We ran DFT-PBEsol on ScYO2 in R-3m (remark: without LO-TO splitting) and found that its highest-frequency Γ mode without LO–TO splitting is 611 cm-1. When In4N2PAs in I-42m is calculated with DFT-HSE06 (remark: without LO-TO splitting), the highest-frequency Γ mode without LO–TO splitting is 477 cm-1. When SrAs2O6 in C2/m is calculated with DFT-PBEsol (remark: without LO-TO splitting), the highest-frequency Γ mode without LO–TO splitting is 828 cm-1. We ran DFT-r2SCAN on ordered ZnS0.8Se0.2 in R3m (remark: without LO-TO splitting) and found that its highest-frequency Γ mode without LO–TO splitting is 338 cm-1. We ran DFT-PBEsol on LiYS2 in I41/amd (-0.8% biaxial strain in the (001) plane) (remark: without LO-TO splitting) and found that its highest-frequency Γ mode without LO–TO splitting is 308 cm-1. We ran DFT-PBEsol on TiWCAs in P-6m2 (remark: without LO-TO splitting) and found that its highest-frequency Γ mode without LO–TO splitting is 654 cm-1. When Mg2PbGeAs4 in I-4 is calculated with DFT-HSE06 (remark: without LO-TO splitting), the highest-frequency Γ mode without LO–TO splitting is 302 cm-1. We ran DFT-r2SCAN on HfSnGe2O8 in Cmm2 (remark: without LO-TO splitting) and found that its highest-frequency Γ mode without LO–TO splitting is 826 cm-1.